Computed values

* rhombohedral SrTeSO₆ (#146): DFT (PBEsol) (remark: doubtful: it includes the strain energy of another functional's geometry) mixing enthalpy with respect to R3 SrS₂O₆ and R3 SrTe₂O₆ 226.4 meV/atom